First-principles data

At the DFT (PBEsol) level, Pt6Cu5Al(010) [Cmmm] (17.6 Å film) shows an electronic DOS in a window of about ±0.2 eV centered on the Fermi energy of 0.547 states/eV per atom.
According to HSE06 hybrid DFT, the (111) surface of K2IrBr6 [Fm-3m] (5.9 Å film) (remark: doubtful: the cells may be in different spin or electronic states, so their differences needn't come from the stated change) has an electronic DOS in a window of about ±0.2 eV centered on the Fermi energy of 1.144 states/eV per atom.
At the SOGGA level, Zr4CoPt(100) [I422] (13.0 Å film) shows an electronic DOS in a window of about ±0.2 eV centered on the Fermi energy of 1.276 states/eV per atom.
According to DFT (PBEsol), the (100) surface of Nb2PdSi2 [P4/mbm] (12.8 Å film) has an electronic DOS in a window of about ±0.2 eV centered on the Fermi energy of 0.745 states/eV per atom.
According to r2SCAN+D3(BJ)+SOC, L12 YbAl3(111) (9.7 Å film) has an electronic DOS in a window of about ±0.2 eV centered on the Fermi energy of 1.943 states/eV per atom.
According to HSE06 hybrid DFT, the (10-11) surface of Mg2In3 [R-3m] (11.5 Å film) has an electronic DOS in a window of about ±0.2 eV centered on the Fermi energy of 0.353 states/eV per atom.
At the DFT (PBEsol) level, PtCu2(001) [I41/amd] (22.3 Å film) shows an electronic DOS in a window of about ±0.2 eV centered on the Fermi energy of 0.505 states/eV per atom.
According to r2SCAN+rVV10+SOC, Zr4Sn2CN [P-3m1] has an electronic DOS in a window of about ±0.2 eV centered on the Fermi energy of 0.386 states/eV per atom.
According to DFT-LDA, IrGe2(110) [Fm-3m] (12.5 Å film) (remark: doubtful) has an electronic DOS in a window of about ±0.2 eV centered on the Fermi energy of 0.424 states/eV per atom.
At the HISS level, ScRhCuSi2(100) [I-4m2] (5.7 Å film) shows an electronic DOS in a window of about ±0.2 eV centered on the Fermi energy of 0.603 states/eV per atom.
At the DFT-LDA level, the (010) surface of TiWNi2Si2 [P21/m] (9.0 Å film) shows an electronic DOS in a window of about ±0.2 eV centered on the Fermi energy of 0.743 states/eV per atom.
According to r2SCAN meta-GGA, WRh5(010) [Amm2] (5.4 Å film) has an electronic DOS in a window of about ±0.2 eV centered on the Fermi energy of 1.426 states/eV per atom.
According to r2SCAN+D3(BJ), a sheet of Nb2RhS6 [C2/m] (2 layers) has an electronic DOS in a window of about ±0.2 eV centered on the Fermi energy of 0.235 states/eV per atom.
According to r2SCAN meta-GGA, a (10-10) film of Mg2Ir3Sb (about 8 Å thick (on the ordered crystal's own axes), with Cd for the outermost Mg) has an electronic DOS in a window of about ±0.2 eV centered on the Fermi energy of 0.585 states/eV per atom.
At the MS0 level, Au4Si(110) [I-42m] (15.9 Å film) shows an electronic DOS in a window of about ±0.2 eV centered on the Fermi energy of 0.164 states/eV per atom.
According to r2SCAN meta-GGA, Ti2Co2Cu(101) [P4/mbm] (10.5 Å film) has an electronic DOS in a window of about ±0.2 eV centered on the Fermi energy of 0.691 states/eV per atom.